Q: What does DFT-HSE06 give for Rh2BaP2 in I4/mmm, #139 (relaxed using the r2SCAN functional)?
A: The G/A (ballistic) across (001) is 0.422 ×10¹⁵ S/m², the G/A (ballistic) across (100) is 0.515 ×10¹⁵ S/m², the G/A (ballistic) across (110) is 0.530 ×10¹⁵ S/m², the G/A (ballistic) across (101) is 0.517 ×10¹⁵ S/m² and the G/A (ballistic) across (111) is 0.532 ×10¹⁵ S/m².

Q: What does DFT-HSE06 give for polarite (BiPbPd2) (at the r2SCAN equilibrium geometry, lattice constants ordered b < a < c)?
A: The G/A (ballistic) across (111) is 0.383 ×10¹⁵ S/m².